At the r²SCAN+rVV10 level, the (110) surface of Rb2Pb2O3 (I213) (remark: may be polar) shows an E$_{surf}$ of 0.58 J/m^2.
According to r²SCAN+U, a (311)-oriented zinc chromite surface (Fd$\bar{3}$m) (remark: may be polar) has an E$_{surf}$ of 1.96 J/m^2.
At the r²SCAN+rVV10 level, the (100) surface of beta-Sn (I41/amd) (remark: perhaps lowered by a distortion) shows an E$_{surf}$ of 0.75 J/m^2. Experiment gives Sn (I41/amd) a mean surface energy of 0.685 J/m² (at the melting point).
According to r²SCAN+rVV10, a (010)-oriented V$_{2}$Te$_{2}$O$_{9}$ surface (Fdd2) has an E$_{surf}$ of 0.61 J/m^2.
At the r²SCAN level, a (012)-oriented Zn$_{8}$In$_{7}$BP$_{8}$S$_{8}$ surface (P1) (remark: may be polar) shows an E$_{surf}$ of 0.75 J/m^2.
According to r²SCAN, a (111)-oriented Sc$_{6}$Rh$_{2}$In surface (Immm) has an E$_{surf}$ of 1.31 J/m^2.
At the r²SCAN level, a (0001)-oriented Ca$_{3}$Bi$_{2}$Te$_{6}$ surface (R$\bar{3}$m) shows an E$_{surf}$ of 0.04 J/m^2.
According to r²SCAN, the (100) facet of Na$_{2}$Zn(PO$_{4}$)(OH) (P2$_{1}$/c) has an E$_{surf}$ of 0.44 J/m^2.
At the r²SCAN level, a (001)-oriented Y$_{3}$Cu$_{4}$Ge$_{4}$ surface (Immm) shows an E$_{surf}$ of 1.57 J/m^2.
At the r²SCAN level, a (001)-oriented La$_{8}$Ir$_{24}$ZnGa$_{15}$ surface (Cmm2) shows an E$_{surf}$ of 1.83 J/m^2.
According to r²SCAN, a (110)-oriented HgAu$_{4}$Ge$_{2}$S$_{7}$ surface (Cc) has an E$_{surf}$ of 0.12 J/m^2.
According to r²SCAN, the (011) surface of BaMoSiO6 (Fddd) (remark: perhaps lowered by a distortion) has an E$_{surf}$ of 0.60 J/m^2.
At the r²SCAN level, a (001)-oriented Sr$_{23}$BeHf$_{4}$O$_{32}$ surface (Cmmm) (remark: perhaps lowered by a distortion) shows an E$_{surf}$ of 0.58 J/m^2.
According to r²SCAN, a (011)-oriented CaPb$_{16}$Zn$_{3}$Ti$_{4}$Nb$_{8}$O$_{48}$ surface (Cm) (remark: perhaps lowered by a distortion) has an E$_{surf}$ of 0.91 J/m^2.
At the r²SCAN level, the (331) surface of half-Heusler LiZnAs (F-43m) shows an E$_{surf}$ of 0.59 J/m^2.
According to r²SCAN, a (201)-oriented Cs$_{2}$K$_{4}$Zn$_{2}$O$_{5}$ surface (P4$_{2}$/mnm) has an E$_{surf}$ of 0.41 J/m^2.
At the r²SCAN+rVV10 level, a (221)-oriented A15 Nb$_{3}$Rh surface shows an E$_{surf}$ of 3.05 J/m^2.
According to r²SCAN, a (010)-oriented Y$_{2}$SiS surface (Cmcm) has an E$_{surf}$ of 0.61 J/m^2.
At the r²SCAN+rVV10 level, the (110) surface of NaCuIn2Te4 (I-4) shows an E$_{surf}$ of 0.38 J/m^2.
At the r²SCAN level, the (20-23) surface of HfTa2GeC2 (P63/mmc) shows an E$_{surf}$ of 2.18 J/m^2.
According to r²SCAN, a (105)-oriented BaNi$_{2}$Ge$_{2}$ surface (I4/mmm) (no spin) has an E$_{surf}$ of 0.79 J/m^2.
According to r²SCAN+U, the (001) facet of mcbirneyite (copper(II) orthovanadate) has an E$_{surf}$ of 0.59 J/m^2.
At the r²SCAN level, the (100) surface of Li2CuAl (F-43m) shows an E$_{surf}$ of 1.05 J/m^2.
At the r²SCAN level, a (10$\bar{1}$)-oriented Bi$_{3}$AlTa$_{12}$O$_{36}$ surface (Cm) shows an E$_{surf}$ of 1.08 J/m^2.